When Ir2O2BrCl3 (C2) is calculated with r2SCAN+rVV10, the ⟨d⟩ from the Ir site to its 2 NNs is 1.892 angstrom.